Simulation summary

compound & system & functional & remark & work function [eV] \\
\hline
TaSnS$_4$ & freestanding sheet, uniaxial strain of +1.5% in the sheet plane, transverse to the shortest primitive vector, no Poisson relaxation & DFT-LDA & - & 5.77 \\
TaMoSe2S2 & sheet & DFT (PBEsol) & doubtful & 5.61 \\
GeInSbTe4 & sheet, on the lattice of GeBiSbTe4 & DFT (r2SCAN) & doubtful & 4.35 \\
ZrSnSe$_4$ & freestanding sheet & WC & - & 6.01 \\
TaZrMoS$_6$ & ultrathin sheet, on the lattice of MoZrTaSe6 & WC & - & 5.63 \\
Hf$_3$S$_2$Se$_2$Te$_2$ & freestanding sheet, biaxially strained in plane by -0.5% & DFT (PBEsol) & - & 4.94 \\
TiSSe & freestanding sheet & rSCAN & doubtful & 5.55 \\
IrO2 & sheet & rVV10 & - & 6.38 \\